Simulation summary

## Al8PAs5Sb2 in Cm, Mg substituting for Al (site 3 of 8), 1 in 24
r2SCAN results
remark: doubtful
substitutional energy: 0.53 eV